formula	system	theory	remark	indium-115 quadrupolar coupling C_Q [MHz]
a-InGaZnO₄ (low density, 5.53 g/cc)	In atom (bonded to 4 O; to 5 O without the defect; 2.33 Å from the defect) at an O vacancy holding one H (charge +1; as H on metal; the missing O was bonded to 1 In, 1 Ga and 2 Zn; nearest metals Ga at 1.9 Å, Zn at 2.0 Å, In at 2.3 Å, Zn at 2.6 Å and Ga at 3.5 Å)	LAK on r2SCAN geometries	such values missed their lab check, which had only other elements; a learned potential made the glass	-185